First-principles data

According to r2SCAN, grain-boundary Ag in fcc Cu (Σ9 asymmetric tilt, planes (111)/(-1-15), axis [1-10]) (one Cu atom replaced by solute per 1.00 nm² of GB, 1.0 Å from the boundary plane) (remark: this method missed its lab check) has a segregation energy from a substitutional site in bulk Cu (negative if bound) of -0.33 eV.